Simulation summary

Task: estimate the ωB97M-V//ωB97X-D3(BJ) result for the gas-phase oxidative addition Ru(chd)(CO)2 + HCl → RuH(chd)Cl(CO)2 (chd: 1,3-cyclohexadiene) (remark: this method missed its lab check on activation energies; part of the path wasn't followed, so the barrier may be higher; a lower saddle may exist).
Answer: singlet TS enthalpy at 298 K with respect to the isolated reactants (step 2 of 2) -25.0 kJ mol⁻¹

Q: What does DFT-PBEsol give for yttrium-doped Hf0.5Zr0.5O2 in the polar Pca2_1 phase, Y on 12.5% of cation sites with compensating V_O on 3.12% of O sites (fully relaxed, one Hf14Zr14Y4O62 special quasirandom structure (SQS), single-domain, x_1 along the long axis and x_3 along P, with P referenced to fluorite) (remark: not checked against measurements)?
A: The C11 is 320 GPa, the C22 is 368 GPa, the C33 is 372 GPa, the C23 is 130 GPa, the C13 is 113 GPa and the C12 is 141 GPa.

Q: What does LAK on r²SCAN geometries give for a Zn atom (bonded to 4 O; 3.93 Å from the defect) (the lower in coupling of 2 such) at an O vacancy holding one H (charge +1; as H on metal; the missing O was bonded to 1 In and 3 Zn; nearest metals Zn at 1.9 Å, Zn at 1.9 Å, Zn at 2.5 Å, In at 2.7 Å and In at 3.3 Å) in amorphous oxide of In and Zn in the atomic ratio 1:3 (remark: such values missed their lab check; a learned potential made the glass; the structure isn't a minimum in HSE06)?
A: The electric quadrupole interaction constant C_Q(⁶⁷Zn) is -25.8 MHz.

Task: estimate the PBE0-D3(BJ)//ωB97X-D3(BJ) result for the gas-phase dissociative ionization e⁻ + Co(SiCl3)(CO)3 → Co(SiCl3)(CO)2 + CO⁺ + 2 e⁻ (remark: not checked against measurements; the double hybrid and the other functionals disagree; a ground state's spin is unsure).
Answer: thermochemical threshold Eth(0 K) 15.37 eV